Computed values

| Formula | Symmetry | System | Theory | Result |
|---|---|---|---|---|
| CuPS3 | P42/mnm | at 2 GPa | PBEsol | reciprocal of the direction-averaged inverse hole effective mass 1.216 m_0 |
| ZrTeHI | R3m | - | r2SCAN+D3(BJ) | reciprocal of the direction-averaged inverse hole effective mass 0.629 m_0; Voigt–Reuss–Hill shear modulus 23.13 GPa; modulus of elasticity (Hill average) 57.25 GPa; elastic constant C11 122.5 GPa; elastic constant C12 32.67 GPa |